Computed values

Compound	Case	Theory	Remark	Result
a-In-Zn-O (cation ratio In:Zn = 2:1)	In atom (neighbours O at 2.07, 2.08, 2.09 and 2.13 Å; nearest metal Zn at 3.22 Å; 2.43 Å from the defect) at an O vacancy (charge +2; the missing O was bonded to 3 In; nearest metals In at 2.4 Å, In at 2.5 Å, Zn at 2.8 Å, In at 3.2 Å and In at 3.4 Å)	r2SCAN	such values missed their lab check, which had only other elements; a learned potential made the glass; the sign means little, as η is near 1	¹¹⁵In NMR quadrupolar coupling parameter C_Q 136 MHz; η_Q 0.90
a-InGaZnO₄ (cooling rate 3 K/ps)	In atom (bonded to 6 O; 3.73 Å from the defect) at an O vacancy (charge +2; the missing O was bonded to 2 In, 1 Ga and 1 Zn; nearest metals Zn at 2.3 Å, Ga at 2.3 Å, In at 2.4 Å, In at 2.4 Å and Zn at 3.7 Å)	HSE06 on r²SCAN geometries	such values missed their lab check, which had only other elements; a learned potential made the glass	¹¹⁵In NMR quadrupolar coupling parameter C_Q -285 MHz
a-In-Zn-O (cation ratio In:Zn = 1:1)	In atom (bonded to 5 O at 2.08 to 2.34 Å), defect-free quenched configuration #7	r²SCAN with semicore states	such values missed their lab check, which had only other elements; a learned potential made the glass	¹¹⁵In NMR quadrupolar coupling parameter C_Q -192 MHz
a-In–Ga–Zn–O with cation ratio In:Ga:Zn = 10:1:1	In atom (bonded to 5 O; to 6 O without the defect; 2.40 Å from the defect) at an O vacancy (charge 0; the missing O was bonded to 4 In; nearest metals In at 1.5 Å, In at 1.9 Å, In at 2.4 Å, In at 2.6 Å and In at 3.7 Å)	LAK on r²SCAN geometries	such values missed their lab check, which had only other elements; a learned potential made the glass; includes a lasting rearrangement of the glass	¹¹⁵In NMR quadrupolar coupling parameter C_Q 144 MHz
a-In–Ga–Zn–O with cation ratio In:Ga:Zn = 5:1:3	In atom (bonded to 5 O at 2.05 to 2.57 Å), defect-free quenched configuration #5	LAK on r²SCAN geometries	such values missed their lab check, which had only other elements; a learned potential made the glass; the sign means little, as η is near 1	¹¹⁵In NMR quadrupolar coupling parameter C_Q 326 MHz
non-crystalline In₂O₃	In atom (bonded to 5 O; 2.82 Å from the defect) at an O vacancy with one H 3.3 Å away (charge -1; as H on metal; the missing O was bonded to 3 In; the metals nearest to the vacant site are In at 1.4 Å, In at 1.9 Å, In at 2.3 Å, In at 3.1 Å and In at 3.8 Å)	LAK on r²SCAN geometries	such values missed their lab check, which had only other elements; a learned potential made the glass; metals trap two of the electrons, and in HSE06 such forms are almost never as stable as charge +1	¹¹⁵In NMR quadrupolar coupling parameter C_Q 255 MHz
a-In–Ga–Zn–O with cation ratio In:Ga:Zn = 1:3:6	In atom (bonded to 4 O; to 5 O without the defect; 3.82 Å from the defect) at an O vacancy with one H 2.9 Å away (charge -1; as H on metal; the missing O was bonded to 1 Ga and 2 Zn; the metals nearest to the vacant site are Ga at 1.5 Å, Zn at 1.7 Å, Zn at 1.8 Å, Zn at 2.7 Å and Ga at 3.3 Å)	LAK on r²SCAN geometries	such values missed their lab check, which had only other elements; a learned potential made the glass; metals trap two of the electrons, and in HSE06 such forms are almost never as stable as charge +1	¹¹⁵In NMR quadrupolar coupling parameter C_Q -279 MHz
a-In-Ga-O (cation ratio In:Ga = 1:1)	In atom (bonded to 6 O; 3.54 Å from the defect) at an O vacancy holding two H (charge +2; as one H on metal and a hydroxyl; the missing O was bonded to 2 In and 1 Ga; nearest metals Ga at 1.8 Å, In at 2.3 Å, In at 2.9 Å, In at 3.7 Å and Ga at 3.7 Å)	r2SCAN	such values missed their lab check, which had only other elements; a learned potential made the glass	¹¹⁵In NMR quadrupolar coupling parameter C_Q 174 MHz; η_Q 0.51
a-In–Ga–Zn–O with cation ratio In:Ga:Zn = 3:1:1	In atom (bonded to 6 O at 2.07 to 2.32 Å), defect-free quenched configuration #7	LAK on r²SCAN geometries	such values missed their lab check, which had only other elements; a learned potential made the glass	¹¹⁵In NMR quadrupolar coupling parameter C_Q -194 MHz
a-In-Ga-O (cation ratio In:Ga = 2:1)	In atom (with a share of the trapped electrons; neighbours O at 2.12, 2.19, 2.26, 2.45 and 2.65 Å; nearest metal Ga at 2.79 Å; 1.64 Å from the defect) at an O vacancy (charge 0; the missing O was bonded to 2 In and 1 Ga; nearest metals In at 1.6 Å, Ga at 1.7 Å, In at 2.6 Å, In at 3.3 Å and In at 3.6 Å)	HSE06 on r²SCAN geometries	such values missed their lab check, which had only other elements; a learned potential made the glass	¹¹⁵In NMR quadrupolar coupling parameter C_Q 278 MHz; η_Q 0.06
amorphous In-Zn oxide (In:Zn = 5:1)	In atom (bonded to 6 O; 3.25 Å from the defect) at an O vacancy holding one H (charge +1; as H on metal; the missing O was bonded to 4 In; nearest metals In at 2.0 Å, In at 2.4 Å, In at 2.5 Å, In at 2.7 Å and Zn at 3.1 Å)	LAK on r²SCAN geometries	such values missed their lab check, which had only other elements; a learned potential made the glass	¹¹⁵In NMR quadrupolar coupling parameter C_Q -63 MHz
a-In–Ga–Zn–O with cation ratio In:Ga:Zn = 3:2:1	In atom (bonded to 5 O at 2.04 to 2.33 Å), defect-free quenched configuration #8	LAK on r²SCAN geometries	such values missed their lab check, which had only other elements; a learned potential made the glass	¹¹⁵In NMR quadrupolar coupling parameter C_Q -324 MHz
a-In–Ga–Zn–O with cation ratio In:Ga:Zn = 2:3:1	In atom (bonded to 5 O; 3.81 Å from the defect) at an O vacancy holding one H (charge +1; as H on metal; the missing O was bonded to 1 In and 2 Ga; nearest metals Ga at 1.8 Å, In at 1.9 Å, Ga at 2.8 Å, Ga at 3.3 Å and Ga at 3.4 Å)	HSE06 on r²SCAN geometries	such values missed their lab check, which had only other elements; a learned potential made the glass	¹¹⁵In NMR quadrupolar coupling parameter C_Q 213 MHz
a-In-Zn-O (cation ratio In:Zn = 1:2)	In atom (with a share of the trapped electrons; neighbours O at 2.06, 2.09 and 2.31 Å; nearest metal Zn at 2.56 Å; 3.11 Å from the defect) at interstitial H (charge -1; as a hydroxyl; nearest metals Zn at 2.5 Å, Zn at 2.7 Å, In at 2.8 Å, Zn at 2.8 Å and In at 3.1 Å)	HSE06 on r²SCAN geometries	such values missed their lab check, which had only other elements; a learned potential made the glass; it may ionize in a larger cell; metals trap two of the electrons, and in HSE06 such forms are almost never as stable as charge +1; includes a lasting rearrangement of the glass	¹¹⁵In NMR quadrupolar coupling parameter C_Q -448 MHz; η_Q 0.64
a-In-Ga-O (cation ratio In:Ga = 1:2)	In atom (bonded to 6 O; 2.82 Å from the defect) at interstitial H (charge -1; as H on metal; nearest metals Ga at 1.6 Å, Ga at 2.2 Å, Ga at 2.6 Å, In at 2.8 Å and Ga at 3.1 Å)	HSE06 on r²SCAN geometries	such values missed their lab check, which had only other elements; a learned potential made the glass; usually not the lowest form at this charge	¹¹⁵In NMR quadrupolar coupling parameter C_Q 141 MHz
amorphous In-Ga-Zn oxide (In:Ga:Zn = 3:1:2)	In atom (bonded to 6 O; 3.71 Å from the defect) at an O vacancy with one H 2.3 Å away (charge -1; as H on metal; the missing O was bonded to 3 In and 1 Ga; the metals nearest to the vacant site are Ga at 1.8 Å, In at 2.1 Å, In at 2.3 Å, In at 2.7 Å and Zn at 3.0 Å)	HSE06 on r²SCAN geometries	such values missed their lab check, which had only other elements; a learned potential made the glass; the structure isn't a minimum in HSE06; it may ionize in a larger cell; metals trap two of the electrons, and in HSE06 such forms are almost never as stable as charge +1	¹¹⁵In NMR quadrupolar coupling parameter C_Q 166 MHz
a-In–Ga–Zn–O with cation ratio In:Ga:Zn = 2:1:2	In atom (bonded to 5 O at 2.04 to 2.29 Å), defect-free quenched configuration #5	r²SCAN with semicore states	such values missed their lab check, which had only other elements; a learned potential made the glass	¹¹⁵In NMR quadrupolar coupling parameter C_Q 212 MHz
amorphous In-Zn oxide (In:Zn = 1:3)	In atom (bonded to 5 O; 3.45 Å from the defect) at an O vacancy (charge +2; the missing O was bonded to 1 In and 2 Zn; nearest metals Zn at 2.2 Å, In at 2.2 Å, Zn at 2.2 Å, Zn at 2.5 Å and Zn at 2.8 Å)	LAK on r²SCAN geometries	such values missed their lab check, which had only other elements; a learned potential made the glass	¹¹⁵In NMR quadrupolar coupling parameter C_Q 281 MHz
a-In–Ga–Zn–O with cation ratio In:Ga:Zn = 4:1:1	In atom (bonded to 5 O; 2.64 Å from the defect) at an O vacancy holding two H (charge +2; as one H on metal and a hydroxyl; the missing O was bonded to 3 In; nearest metals In at 2.1 Å, In at 2.1 Å, In at 2.2 Å, In at 3.0 Å and In at 3.5 Å)	LAK on r²SCAN geometries	such values missed their lab check, which had only other elements; a learned potential made the glass; the structure isn't a minimum in HSE06	¹¹⁵In NMR quadrupolar coupling parameter C_Q 236 MHz
amorphous In-Ga oxide (In:Ga = 3:1)	In atom (bonded to 6 O and 1 H; to 6 O without the defect; 2.37 Å from the defect) at interstitial H (charge -1; as H on metal; nearest metals Ga at 1.6 Å, In at 2.4 Å, In at 3.1 Å, In at 3.3 Å and Ga at 3.6 Å)	HSE06 on r²SCAN geometries	such values missed their lab check, which had only other elements; a learned potential made the glass; usually not the lowest form at this charge; includes a lasting rearrangement of the glass	¹¹⁵In NMR quadrupolar coupling parameter C_Q -297 MHz
a-In–Ga–Zn–O with cation ratio In:Ga:Zn = 1:4:1	In atom (bonded to 6 O at 2.10 to 2.47 Å), defect-free quenched configuration #8	LAK on r²SCAN geometries	such values missed their lab check, which had only other elements; a learned potential made the glass	¹¹⁵In NMR quadrupolar coupling parameter C_Q 159 MHz
a-In–Ga–Zn–O with cation ratio In:Ga:Zn = 2:1:3	In atom (bonded to 6 O at 2.08 to 2.41 Å), defect-free quenched configuration #3	LAK on r²SCAN geometries	such values missed their lab check, which had only other elements; a learned potential made the glass	¹¹⁵In NMR quadrupolar coupling parameter C_Q 195 MHz